Simulation summary

Crystal & System & Functional & Result \\
\hline
second saddle point on the aqueous H3PO4 pathway breaking the Nb-N bond of NbO(OH)2-NHNbO(OH)2, a cluster model of a surface-oxidised nitride of Nb & 3 further explicit waters, etchant at 1 mol/L, a path on which the metal first binds the new group; at this point: H transfer & ωB97M-V/SMD//B3LYP-D4 & Nb-N Wiberg bond order (bond to the leaving group) 0.41 \\
second saddle point on the aqueous HCl pathway breaking the Nb-N bond of NbO(OH)2-NHNbO(OH)2, a cluster model of a surface-oxidised nitride of Nb & 3 further explicit waters, etchant at 1 mol/L, its parts already together, a path on which the metal first binds the new group; at this point: Nb-N breaks and H transfer & ωB97M-V/SMD//B3LYP-D4 & Nb-N Wiberg bond order (bond to the leaving group) 0.06; intrinsic atomic orbital charge on the central Nb 1.75 e; intrinsic atomic orbital charge on the leaving N -0.90 e \\